{"formula": "otherwise hydrogen-terminated Si(001) 2x1 surface", "case": "reaction BCl3(g) → BCl2* + Cl* (dissociative adsorption; BCl2 goes to the Ge atom and Cl to the Si atom) at the two atoms of one dimer (bare Si and bare Ge), 2.36 nm² surface cell", "xc": "r²SCAN+rVV10", "interatomic distance of the newly created B-Ge bond in the reaction product [Å]": 2.05, "interatomic distance of the newly created Cl-Si bond in the reaction product [Å]": 2.09}